Computed values

Ni3VO4(AsO4) in C2/m by r²SCAN+U and HSE06 -> optical dielectric constant 4.27, ε<sub>ionic</sub> 4.34, refractive index n 2.07, birefringence magnitude 0.029, normal-incidence reflectivity from ε<sub>∞</sub> 0.121, electronic part of the polarisability (α<sub>el</sub>) 17.2 Å³ per formula unit